formula, space group, system, functional, remark, highest zone-center phonon [cm-1]
YAgOS, P3m1, -, GGA-PBEsol, without LO-TO splitting, 479
CdHgZn2S4, P3m1, "+2% biaxial strain in the (10-10) plane, other dimensions held", Stillinger-Weber (force field), without LO-TO splitting, 426